DFT results

## AgFe2GaTe4 in P1
BEEF-vdW results
remark: not the ground state; doubtful: it includes the strain energy of another functional's geometry
E_f: 0.0 eV/atom

## AuZn5 in P4/mmm
r²SCAN results
E_f: 0.0 eV/atom

## TiSn4 in Cmmm
rVV10 results
E_f: -0.1 eV/atom

## ZrPd5Zn in P4/mmm
MACE-MPA-0 (machine-learned potential) results
E_f: -0.6 eV/atom

## Li2PdBr6 in R-3
LDA results
E_f: -1.2 eV/atom

## PtAg7 in Fm-3m
vdW-DF-cx results
remark: doubtful: it includes the strain energy of another functional's geometry
E_f: 0.0 eV/atom

## Ba4Mg3Zn in P4/mmm
PET-OMAD-S (machine-learned potential) results
E_f: -0.1 eV/atom

## Sr2ZrIrO6 in C2/m
HSE results
E_f: -2.6 eV/atom

## YbBi2O4I in P4/mmm
r²SCAN results
E_f: -1.8 eV/atom

## In4NP2Sb in Pm
HSE results
remark: doubtful: it includes the strain energy of another functional's geometry
E_f: 0.0 eV/atom

## Cu5Zn4In in P4/mmm
HSE results
E_f: -0.1 eV/atom

## Ti2Pd2GaSb in Ama2
GGA-PBEsol results
remark: doubtful: it relaxed to a cell whose proportions differ from the given one's by over 8%
E_f: -0.6 eV/atom

## FeCo2Ni in I-4m2
GGA-PBEsol results
E_f: 0.0 eV/atom

## KAlS2 in C2
PET-MAD-S 1.6 (machine-learned potential) results
E_f: -1.5 eV/atom

## NbZrN2 in P-6m2
GGA-PBEsol results
E_f: -1.6 eV/atom

## GaMnRh2 in P4/mmm
PET-OMat-S (machine-learned potential) results
E_f: -0.5 eV/atom